Computed values

At the PBEsol+DMFT at 600 K with a fixed double counting level, TiTaMn4 (space group P63mc) (double counting: fixed, bands: pbesol, kelvin: 600) shows a magnetic-ion contribution to the states at the poorer edge of the DMFT gap (0 if there is no gap or a wide band sets it) of 0.00 %.
At the r2SCAN level, YFe2OsB2 (space group P6422, #181) shows a net magnetic moment μ of 0.00 μB/atom.
According to r²SCAN+U, KSr2Ni2O6 (space group I4/mmm, #139) has a cell volume per atom of 13.6 Å3/atom.
At the r²SCAN+U level, BeAl2TiO6 (space group Pnma) shows a formation energy from the elements of -3.32 eV atom⁻¹.
At the r2SCAN level, FeRhIn6 (space group Pmn21) shows a maximum magnetic moment on an individual atom of 2.07 μB, a magnetic polarization J of 0.00 T, a magnitude of the spin polarization at the Fermi level of 0.00 % and an energy of the lowest non-ferromagnetic order relative to the ferromagnetic state of -36 meV per magnetic atom.
According to r2SCAN, Ga3O4 (space group C2/m, #12) has a cell volume per atom of 11.4 Å3/atom.
At the r2SCAN level, FeCo5Al6As2 (space group Cm, #8) shows a formation energy from the elements of -0.32 eV atom⁻¹.
According to r²SCAN+rVV10, Ni2ZrS4 (space group P2/m) has a formation energy from the elements of -1.04 eV atom⁻¹.
According to r²SCAN+rVV10, CoIr2S5 (space group P21/m, #11) has a ρ_calc of 7.40 g/cc, an energy above the convex hull of competing phases of 26 meV per atom and a cohesive energy of 4.96 eV atom⁻¹.
At the r2SCAN level, CuSi3 (space group P-3m1, #164) (non-spin-polarized) shows a formation energy from the elements of 0.01 eV atom⁻¹.
According to r2SCAN, Ba2SmMgN3 (space group Cm, #8) (remark: 4f moments left out) has a net magnetic moment μ of 0.00 μB/atom.
According to r2SCAN, Ca5MgFe4(CO2)2(CO3)12 (space group P-1, #2) has a modulus of rigidity of 14 GPa and a modulus of elasticity in tension of 36 GPa.
At the diffusion Monte Carlo on cohesion (with LDA's fixed nodes) level, Rb2BaI4 (space group I-42d, #122) shows an E_coh (DMC) of 3.22 eV atom⁻¹.
According to r2SCAN, Ca3LaAlAs4 (space group P-6m2, #187) has a ρ_calc of 4.03 g/cc, an energy above the convex hull of competing phases of 191 meV per atom, a cohesive energy of 4.01 eV atom⁻¹ and a DOS at E_F of 0.01 per eV per atom.
At the r2SCAN level, Nb4Fe2Ge (space group Cmmm, #65) shows a theoretical E_gap of 0.00 eV.
According to r²SCAN+U, Ni2ZrO4 (space group P2/c) has a cell volume per atom of 10.7 Å3/atom.
According to r2SCAN, Cu5O4F (space group Cmmm, #65) has a formation energy from the elements of -0.81 eV atom⁻¹.
At the r2SCAN level, Na3Sn (space group Fm-3m, #225) shows a ρ_calc of 2.82 g/cc, an energy above the convex hull of competing phases of 45 meV per atom, a cohesive energy of 1.81 eV atom⁻¹ and a DOS at E_F of 0.66 per eV per atom.
At the r2SCAN level, Tl2MoO6 (space group P2/c) shows a ρ_calc of 8.30 g/cc and a cohesive energy of 4.35 eV atom⁻¹.
At the r2SCAN level, Ga5RuO4 (space group C2/m, #12) shows a ρ_calc of 7.04 g/cc, an energy above the convex hull of competing phases of 75 meV per atom, a cohesive energy of 4.64 eV atom⁻¹ and a DOS at E_F of 0.07 per eV per atom.
At the r2SCAN level, FeIrSi (space group Pnma) shows a modulus of rigidity of 69 GPa and a modulus of elasticity in tension of 187 GPa.
According to optB86b-vdW, SbTe5 (space group P2/m, #10) has a cell volume per atom of 31.8 Å3/atom.
According to r2SCAN, Th2CuIn (space group Fm-3m) has a formation energy from the elements of -0.10 eV atom⁻¹.
At the r²SCAN+rVV10 level, Bi2CuAlS5 (space group Immm) shows a net magnetic moment μ of 0.00 μB/atom.